Computed values

tetragonal C3ScZr2 in I4/mmm, No. 139, (110)-plane biaxial strain: +1.5%
functional: DFT (PBE)
DOS within ~0.2 eV of EF: 0.330 states/eV per atom

orthorhombic CGe4Si4Ta in Imm2, No. 44
functional: DFT (r2SCAN)
DOS within ~0.2 eV of EF: 0.384 states/eV per atom

Ni2SeTe, sheet, +1.2% uniaxial strain along a shortest lattice vector
functional: rSCAN
DOS within ~0.2 eV of EF: 0.847 states/eV per atom

tetragonal ordered Sr0.5Ca0.5FeO3 in P4/mmm, No. 123
functional: DFT (PBE)
remark: doubtful
DOS within ~0.2 eV of EF: 0.218 states/eV per atom
spin polarisation near the Fermi level: -30.66 %

B2 AlCo
functional: DFT (r2SCAN)
DOS within ~0.2 eV of EF: 0.359 states/eV per atom
average Fermi velocity: 3.278 10⁵ m/s

CrFeTe2 in P-3m1
functional: DFT (PBEsol)
DOS within ~0.2 eV of EF: 0.472 states/eV per atom
average Fermi velocity: 3.875 10⁵ m/s
spin polarisation near the Fermi level: 69.35 %
maximum local spin moment: 2.815 μ_B

Ge4Si3C3 in R3m
functional: rev-vdW-DF2
DOS within ~0.2 eV of EF: 0.234 states/eV per atom

monoclinic NiPdSi4Ti2 in Pm, No. 6, uniaxial strain ε = +3.6% along [001]
functional: DFT (PBEsol)
DOS within ~0.2 eV of EF: 0.517 states/eV per atom
strain-induced change in total energy: 5.324 meV/atom
applied uniaxial stress (σ > 0 for tension): 3.133 GPa